First-principles data

Compound, System, Theory, Remark, Molybdenum 3d5/2 electron binding energy below the Fermi level after calibration against a single experimental peak [eV], ΔEB(Mo 3d5/2) relative to the substrate line [eV]
"Mo(110)-(2×1)-O (θ = 1/2, 3-fold hollow sites)", "Mo atom (in C5MoO5; bonded to 5 C, and to O of the surface) of reacted Mo(CO)6 (split into C5MoO5 (on Mo and O) and CO (on Mo)), surface coverage 0.89 nm⁻²", PBEsol ΔSCF on r2SCAN+rVV10 geometries, "its lab check passed, but had no case like this; other products may be lower; less sure for a transition metal in a compound", 228.16, 0.26